{"formula": "FeIn(AsO4)2", "sg": "I-4m2", "xc": "r2SCAN+U", "mean electron effective mass [m_e]": 15.00}
{"formula": "monoclinic K3Pm2TmTe6", "sg": "No. 12", "xc": "r2SCAN+rVV10", "mean electron effective mass [m_e]": 0.49}
{"formula": "monoclinic FrKAuSb", "sg": "No. 11", "xc": "r2SCAN+rVV10", "mean electron effective mass [m_e]": 0.39}
{"formula": "triclinic C15H17N5O", "sg": "No. 2", "xc": "r2SCAN+rVV10", "mean electron effective mass [m_e]": 5.70}